When a (100)-oriented surface of tetragonal Co2Ni intermetallic (I4/mmm) (6.1 Å film) is calculated with MS1, the net magnetic moment is 1.5 μB/atom.

We ran HSE12s on the (110) surface of IrCo2Ga (F-43m) (6.2 Å film) and found that its net magnetic moment is 1.1 μB/atom.

We ran GGA-PBEsol on trigonal cesium iron gallium fluoride CsFeGaF6 (11-20) (P312) (8.1 Å film) and found that its net magnetic moment is 0.4 μB/atom.

We ran vdW-DF2 on the (001) surface of MnCo2 (Cmcm) (9.7 Å film) and found that its net magnetic moment is 0.3 μB/atom.

We ran BLYP on a (111)-oriented surface of cubic CrIr3 intermetallic (Pm-3m) (4.4 Å film) and found that its net magnetic moment is 0.3 μB/atom.

We ran HSE12 on the (10-10) surface of CoSnF6 (R-3) (6.0 Å film) and found that its net magnetic moment is 0.4 μB/atom.

We ran r²SCAN on cubic MnRhNiGa intermetallic (F-43m) and found that its net magnetic moment is 1.2 μB/atom.

We ran LDA on monoclinic mercury manganese fluoride HgMnF6 (C2/m) and found that its net magnetic moment is 0.4 μB/atom.